Computed values

The ligand transfer O* + SOCl2 → O-SOCl* + Cl*, which hands Cl to a top Cu atom (originally bonded to 1 O) on bare Cu2O(111) surface (1.24 nm² slab cell) was studied in r2SCAN+rVV10, where its length of the new Cl-Cu bond in the product equals 2.10 Å and its length of the new S-O bond in the product equals 1.48 Å.